DFT results

We ran r²SCAN on a (11-20)-oriented surface of calcium zinc oxysulfide (CaZnOS) (space group P6₃mc) (7.5 Å film) and found that its γ_surf is 0.83 J m-2. When a neutral Mo vacancy in MoMnGaC (space group P63mc) (32-atom cell) is calculated with GGA-PBEsol, the D(E) averaged from about 0.4 eV below to about 0.4 eV above E_F is 0.544 states/eV per atom, the spin polarization near the Fermi level is -12.63 %, the M_tot per cell is 15.06 Bohr magnetons and the largest single-site spin moment (m_max) is 1.871 Bohr magnetons. When HfTi₃Ir₂Al₁₆ (space group I4mm) is calculated with GGA-PBEsol, the D(E) averaged from about 0.4 eV below to about 0.4 eV above E_F is 0.452 states/eV per atom and the energy of mixing ΔE_mix (reference states: Hf₂IrAl₈ and Ti₂IrAl₈, both in space group P4/mmm) is 2.051 meV atom⁻¹. We ran r²SCAN+SOC on the (110) surface of LuAlSi (space group Cmcm) (14.7 Å film) and found that its D(E) averaged from about 0.2 eV below to about 0.2 eV above E_F is 0.384 states/eV per atom. We ran GGA-PBEsol on Ta₄CoSi (space group P4/mcc) and found that its atomic volume is 15.6 A^3/atom. When the point defect Au_Zn in CuZnRhO₄ (space group Imma) (1 in 4) is calculated with MACE-MPA-0 (machine-learned potential), the substitution energy is 3.54 eV. When the point defect Sn_Al in Ta₄NiAl (space group P4/mcc) (1 in 4) is calculated with r²SCAN, the substitution energy is 0.93 eV. When Ba₇GaBi₂O₂ (space group I4/mmm) is calculated with GGA-PBEsol, the formation energy is -1.33 eV per atom.